C96H54 model of a-C:H at 36 at% H, reaction C=C + NH3 → C(NH2)-CH of one molecule with one C=C bond, at one 1.35 Å bond picked for a low transition state and for a low product, with the attacked C bonded to 1 H and 2 C, and the double bond's other C to 1 H and 2 C at angles of 118° and 126° to the bond by r2SCAN+rVV10 (remark: the glass is a bond-switching model) → ΔZPE of the pre-reaction complex (vs. free molecule + bare glass) 0.06 eV, ΔE_ZPE at the TS (vs. free gas + empty glass) -0.01 eV, ZPE correction to the reaction energy (from the gas-phase molecule and pristine glass) 0.16 eV
gas-phase reaction Hf(CH3)2Cp2 + SiCl(OSiH3)3 → Hf(CH3)Cp2Cl + Si(CH3)(OSiH3)3, second reactant: a molecular model of a chloride; surface modeled: silica by transition-state theory with Eckart tunneling on ωB97M-V//ωB97X-D3(BJ) (remark: not checked against measurements; part of the path wasn't followed, so the barrier may be higher) → log₁₀ of the rate coefficient in cm³ molecule⁻¹ s⁻¹ at 100 °C in the high-pressure limit -33.9, log₁₀ of the rate coefficient in cm³ molecule⁻¹ s⁻¹ at 200 °C in the high-pressure limit -30.5, log₁₀ of the rate coefficient in cm³ molecule⁻¹ s⁻¹ at 300 °C in the high-pressure limit -28.3, log₁₀ of the rate coefficient in cm³ molecule⁻¹ s⁻¹ at 400 °C in the high-pressure limit -26.7
amorphous InGaZnO4 capped with amorphous Al2O3, added N atom (bonded to 2 O at 1.31 to 1.33 Å and 1 In at 2.17 Å; 1.5 Å into the amorphous Al2O3 from the interface) at an O vacancy with added N (charge +4; spin moment 1 μB; 1.5 Å into the amorphous Al2O3 from the interface) in a stack by DFT-HSE06 (remark: one small model of the interface; includes a wider rearrangement of the stack; an unsure alignment; atoms move off their sites) → ground-state IAO charge of N 0.13 e
dissociation of adsorbed cyclo[CH(SiI3)CHCHCHCH] into adsorbed cyclo[CH(SiI2)CHCHCHCH] and adsorbed I on the Mo/Si-terminated tetragonal MoSi2(110) slab by harmonic transition-state theory on r2SCAN+rVV10//rev-vdW-DF2 (remark: the same calculation in rev-vdW-DF2 missed its lab check on barriers; an earlier saddle may be higher) → log10 of the rate constant of the forward reaction in s⁻¹ at 200 °C 9.4, log10 of the rate constant of the forward reaction in s⁻¹ at 300 °C 9.8, log10 of the rate constant of the forward reaction in s⁻¹ at 400 °C 10.0, log10 of the backward rate constant in site⁻¹ s⁻¹ at 300 °C and unit coverages -3.2, reactive sticking coefficient at 300 °C (log10) 0.0
adsorbed In monomer at a type-B step (triangular microfacet) on Al(111) by transition-state theory on r2SCAN+rVV10 (remark: this method missed its lab check on barriers) → rate constant k(25 °C) per path for descent of the step by hopping 2e+09 s⁻¹, rate constant k(100 °C) per path for descent of the step by hopping 6.2e+09 s⁻¹, rate constant k(250 °C) per path for descent of the step by hopping 2.3e+10 s⁻¹
the aqueous cleavage of the Si-N bond of Si(NH2)2-NH in the ring Si(NH2)2NH(SiH2NH)3 (a cluster model of silicon nitride) by water (helped by H3PO4), 3 further explicit waters, etchant at 1 mol/L, associative path by ωB97M-V/SMD//B3LYP-D4 (remark: this method missed its lab check; the change with temperature is unreliable; probably overstates the barrier, as another protonated group would leave first; another path, with a much lower barrier, may be taken instead; ωB97M-V's Si-N barriers are far below those from measured etch rates) → ΔG‡ at 80 °C (maximum rise in G from the reactants or any prior minimum) 53.9 kJ mol⁻¹, log10 of the Eyring rate constant per bond (s⁻¹) at 80 °C and 1 M etchant 4.9, ΔG‡ at 160 °C (maximum rise in G from the reactants or any prior minimum) 55.3 kJ mol⁻¹, log10 of the Eyring rate constant per bond (s⁻¹) at 160 °C and 1 M etchant 6.3
zinc-blende InP (F-43m), Ge on P's site, charge 0, spin 1/2, about C1 symmetry, nucleus: In with 3 P at 2.54 to 2.57 Å and 1 Ge at 2.70 Å, 2.7 Å from the atom with the most spin by DFT-HSE06 (remark: sensitive to the k-mesh; the isotropic part lacks core polarization) → principal ¹¹⁵In hyperfine coupling constant of smallest magnitude -25.2 MHz, A(¹¹⁵In) principal value (second largest in magnitude) -28.3 MHz, ¹¹⁵In HFC tensor principal value of greatest magnitude 179 MHz
adsorbed NH3 on Ir(111) with preadsorbed O at 9.7 atoms/nm², 1.03 nm² cell by RPBE//rev-vdW-DF2 (remark: the same calculation in rev-vdW-DF2 missed its lab check on clean surfaces; the layer rearranges into a higher form than its reference, and a lower one may exist; the search may have missed a lower arrangement of the layer) → energy of adsorption (negative = exothermic) -0.53 eV, shift in adsorption energy vs. the clean surface (positive if weaker) 0.21 eV
amorphous oxide of In and Zn in the atomic ratio 1:1, O atom (bonded to 4 In; 3.60 Å from the defect) at an O vacancy holding one H (charge -1; as H on metal; the missing O was bonded to 3 In; nearest metals In at 2.1 Å, In at 2.2 Å, In at 2.3 Å, Zn at 3.1 Å and Zn at 3.2 Å) by DFT-r2SCAN (remark: such values missed their lab check; a learned potential made the glass; it may ionize in a larger cell; metals trap two of the electrons, and in HSE06 such forms are almost never as stable as charge +1) → ¹⁷O C_Q 2.52 MHz, quadrupolar asymmetry 0.44
cleavage of the Ge–O bond by HF in water for the Ge(OGeH3)2(OH)-OGeH3 cluster model of GeO2, 3 further explicit waters, etchant at 1 mol/L, associative path by ωB97M-V/SMD//B3LYP-D4 (remark: this method missed its lab check) → gas-phase electronic energy term in the Gibbs free energy barrier ΔG‡ at 25 °C -50.1 kJ mol⁻¹, solvation contribution to the Gibbs free energy of activation (implicit solvent, 25 °C) 33.0 kJ mol⁻¹, zero-point component ΔE_ZPE of the Gibbs activation energy at 25 °C 7.0 kJ mol⁻¹, thermal enthalpy contribution to ΔG‡ at 25 °C -2.9 kJ mol⁻¹, −TΔS contribution to ΔG‡ at 25 °C 58.8 kJ mol⁻¹
antipolar Pbca ZrO2 co-doped with 3.12% Al on the cation sublattice and 1.56% Cl on the anion sublattice, stress-free, one quasi-random Zr31AlO63Cl cell by r2SCAN+rVV10 → mean net Bader charge of Al 2.58 e, mean net Bader charge of Zr 2.69 e, mean net Bader charge of O -1.35 e, mean net Bader charge of Cl -0.78 e
zinc-blende gallium arsenide, interstitial N, net spin 1 μB at charge 0 and 0 μB at charge -1 by HISS (remark: such values missed their lab check) → E(q = 0, Req of q = -1) − E(q = 0, Req of q = 0) 0.43 eV, Huang–Rhys factor S for relaxation in charge state 0 from the geometry of charge state -1 40, effective vibrational energy ħΩ of the charge 0 state along the 0/-1 configuration coordinate 11 meV, E(q = -1, Req of q = 0) − E(q = -1, Req of q = -1) 0.45 eV, Huang–Rhys factor S for relaxation in charge state -1 from the geometry of charge state 0 25, effective vibrational energy ħΩ of the charge -1 state along the 0/-1 configuration coordinate 17 meV
amorphous In-Ga oxide (In:Ga = 2:1), O atom (bonded to 1 In and 2 Ga at 1.82 to 2.14 Å), defect-free, quenched sample 5 by HSE06 on r2SCAN geometries (remark: such values missed their lab check; a learned potential made the glass; the sign means little, as η is near 1) → ¹⁷O C_Q 4.42 MHz
a shorted capacitor of wurtzite Al0.67Sc0.33N (0001) on W(110) and under Al(111), 8 cation planes thick, ordered alloy with zigzag chains of the rarer cation, bcc W and fcc Al strained to fit the film, abrupt single-domain model, polarized toward the top interface by RPBE on r2SCAN+rVV10 geometries (remark: not checked against measurements) → out-of-plane electric field E_film (negative if opposed to the polarization P) 1.2 MV/cm
one nitrogen atom introduced into the amorphous Al60Ti40 structure, mean over cells, most stable site half filled in equilibrium with ideal N2 gas by DFT-r2SCAN (remark: not checked against measurements; a learned potential made the glass) → log10 gas pressure (bar, 25 °C) -91.9, log10 gas pressure (bar, 100 °C) -71.6, log10 gas pressure (bar, 400 °C) -35.8
nickel monoaluminide (NiAl) (#221), randomly distributed substitutional Pt on Ni sites, 25.0 per 100 lattice sites, or 50% of the Ni sites, atoms at rest, averaged over directions by r2SCAN + Kubo-Greenwood on PBEsol geometries (remark: spin-orbit coupling, which is left out, would probably raise it) → ρ_res 12.1 μΩ-cm, ratio of residual resistivity ρ0 to defect content 0.48 μΩ cm per % of sites
gas-phase oxidative addition MoHCp(CO)2 + H2 → MoH3Cp(CO)2 by PBE0-D3(BJ)//ωB97X-D3(BJ) (remark: the same calculation in ωB97M-V missed its lab check on transition metals' reaction enthalpies) → ΔHr(T = 298 K) -116.0 kJ mol⁻¹
the aqueous cleavage of the Si-O bond of Si(OH)3-OB(OH)3⁻ (a cluster model of borosilicate glass) by HF with H3PO4, 3 further explicit waters, etchant at 1 mol/L, its parts already together, associative path by ωB97M-V/SMD//B3LYP-D4 (remark: this method missed its lab check) → gas-phase electronic energy term in the Gibbs free energy barrier ΔG‡ at 25 °C 1.8 kJ mol⁻¹, solvation contribution to the Gibbs free energy of activation (implicit solvent, 25 °C) 40.6 kJ mol⁻¹, zero-point component ΔE_ZPE of the Gibbs activation energy at 25 °C 4.7 kJ mol⁻¹, thermal enthalpy contribution to ΔG‡ at 25 °C -3.7 kJ mol⁻¹, −TΔS contribution to ΔG‡ at 25 °C 10.4 kJ mol⁻¹
non-crystalline In–Ga–Zn oxide with [In]:[Ga]:[Zn] = 1:1:4, O atom (bonded to 1 In, 2 Ga and 1 Zn; 2.83 Å from the defect) at an O vacancy holding one H (charge -1; as H on metal; the missing O was bonded to 1 In and 2 Zn; nearest metals Zn at 1.6 Å, Zn at 1.8 Å, In at 1.8 Å, In at 2.8 Å and Zn at 2.8 Å) by HSE06 on r2SCAN geometries (remark: such values missed their lab check; a learned potential made the glass; metals trap two of the electrons, and in HSE06 such forms are almost never as stable as charge +1) → ¹⁷O C_Q 3.81 MHz
reaction Hf(CH3)(NH3)Cp2* → Hf(NH3)Cp2* + CH3* on Hf/N-terminated HfN(100) by harmonic transition-state theory on r2SCAN+rVV10//rev-vdW-DF2 (remark: the same calculation in rev-vdW-DF2 missed its lab check on barriers; only an estimate, as no saddle converged) → log10 of the rate constant of the forward reaction in s⁻¹ at 200 °C 7.6, log10 of the rate constant of the forward reaction in s⁻¹ at 300 °C 8.5, log10 of the rate constant of the forward reaction in s⁻¹ at 400 °C 9.2, log10 of the backward rate constant in site⁻¹ s⁻¹ at 300 °C and unit coverages -5.9
CH3 loss from Si(CH3)2(OC(CF3)(CHC(CF3)(O)))* to give Si(CH3)(OC(CF3)(CHC(CF3)(O)))* and CH3* on Cu(111) by rev-vdW-DF2 (remark: not checked against measurements) → reaction energy E_rxn, non-interacting separate adsorbates 0.75 eV
α-quartz germanium dioxide (#152), substitutional Al on the Ge site paired with a vacant O site, charge +1, atom: O with 1 Al at 1.70 Å and 1 Ge at 1.71 Å, 1.7 Å from the defect by DFT-r2SCAN → ground-state q_Bader(O) -1.43 e, change in O Bader charge relative to the perfect crystal -0.17 e
attack by H2O2, with retention of its O–O bond, that ruptures the Sn–O bond of a SnF3-OSn(OH)3 cluster representing SnO2 in aqueous medium, 3 further explicit waters, etchant at 1 mol/L, a path on which the metal first binds the new group by r2SCAN-D4/SMD//B3LYP-D4 (remark: this method missed its lab check; the change with temperature is unreliable; the metal has fewer neighbors than in many solids, so may react far more easily than its film; the metal may hold too few waters; ωB97M-V's barriers on metals are below measured ones; forms with a further bridge, which can be much lower, were left out) → log10 of the Eyring rate constant per bond (s⁻¹) at 80 °C and 1 M etchant 4.1
the reaction CH3CHCHC(CH3)O* → CH3CCHC(CH3)O* + H* on Al/Cu-terminated η2-CuAl(001) (axes b < c < a) by harmonic transition-state theory on RPBE//rev-vdW-DF2 → log10 of the rate constant of the forward reaction in s⁻¹ at 200 °C 1.1, log10 of the rate constant of the forward reaction in s⁻¹ at 300 °C 3.4, log10 of the rate constant of the forward reaction in s⁻¹ at 400 °C 4.9, log10 of the backward rate constant in site⁻¹ s⁻¹ at 300 °C and unit coverages 10.6, reactive sticking coefficient at 300 °C (log10) -2.1
tetragonal (P42/nmc) HfO2 with Al on 6.25% of the cation sites and Mo on 3.12% of the cation sites, stress-free, one quasi-random Hf29Al2MoO64 cell by DFT-HSE06 (remark: not checked against measurements; the tetragonal cell is distorted, and is tetragonal only on average) → min(apc, bpc, cpc) 5.050 Å, second-longest pseudocubic lattice parameter 5.080 Å, longest pseudocubic lattice constant 5.252 Å
α-alumina (#167), substitutional Ge on the Al site paired with substitutional Hf on the Al site, charge -2, atom: Al with 3 O at 1.79 Å, 2.5 Å from the defect by PBEsol ΔSCF on r2SCAN geometries (remark: such values missed their lab check, which had only other elements; less sure, as charge may have moved towards the hole) → EB(Al 2p) − EB(Al 2p, perfect crystal) -1.28 eV
bare wurtzite ZnO(10-10), C atom (bonded to 3 H and C) of intact adsorbed EtSH, coverage 0.75 per nm² by HSE06 ΔSCF on r2SCAN+rVV10 geometries (remark: not checked against measurements; at best metastable, as a reacted form is lower) → ΔEB(C 1s) relative to C bonded to 3 H and C in C2H5SH(g) -0.12 eV
the reactant complex of the gas-phase ligand exchange Sn(CH3)Cl3 + Al(CH3)3 → Sn(CH3)2Cl2 + Al(CH3)2Cl, singlet by ωB97M-V//ωB97X-D3(BJ) (remark: not checked against measurements) → 298 K enthalpy referenced to the isolated reactants -33.4 kJ mol⁻¹
hydroxylated m-ZrO2(001) (7.5 bridging OH nm⁻²) after exchange of 7.5 OH nm⁻² for Br, 1.07 nm² cell by r2SCAN+rVV10 → E_vac(modified) − E_vac(unmodified), each relative to the potential deep in the slab 0.98 eV
initially bare tetragonal SrTiO3(001), TiO2-ended, after replacing 5.0 O per nm² by S, 1.21 nm² cell by r2SCAN+rVV10 (remark: a rebuilt layer, which a real surface needn't reach; from a provisional projection) → baseline mean ICOHP per surviving Ti–O back bond, prior to modification, surface Ti that goes on to bond 1 added S -4.83 eV, final-state average ICOHP of the unbroken back bonds to O of surface Ti atoms having 1 added S neighbours -5.22 eV
NH2/NH-terminated β-Si3N4(10-10) with 4.5 NH2 nm⁻² and 4.5 NH nm⁻², C atom (bonded to 3 H and In; C-In 2.19 Å) of intact adsorbed InMe3, coverage 0.76 per nm² by r2SCAN ΔSCF on r2SCAN+rVV10 geometries (remark: not checked against measurements) → C 1s binding energy shift with respect to C bound to 3 H and one In in gaseous trimethylindium -1.82 eV, initial-state term of the C 1s BE shift, ref. C bonded to 3 H and In in gaseous InMe3 -1.03 eV, ΔBE_FS(C 1s) vs. C bonded to 3 H and In in gas-phase In(CH3)3 -0.79 eV
zirconium silicate (ZrSiO4) (#141), substitutional W on the Si site by r2SCAN with HSE06 band edges → zero-phonon energy for hole capture at a centre of charge +1 3.43 eV, lattice relaxation energy for hole capture by the +1 charge state 1.28 eV, average phonon energy ⟨ħω⟩ for hole trapping at a defect of charge +1 73 meV, lower bound on the electron–phonon coupling strength (Huang–Rhys S) for hole capture at defect charge +1 17.4, classical activation energy for non-radiative capture of a hole by the defect with charge +1 0.91 eV, emission FWHM at room temperature for hole capture in charge state +1 0.76 eV